Simulation summary

PBEsol on HSE06 geometries gives the N_O–V_Al pair in alpha-alumina (R-3c, No. 167) (charge -3, spin 1/2, about C1 symmetry, nucleus: Al with 6 O at 1.91 to 1.92 Å, part of the defect, 3.71 Å from the atom with the most spin) a ²⁷Al CQ of 3.78 MHz and a Voronoi spin population of the atom of 0.000 electrons.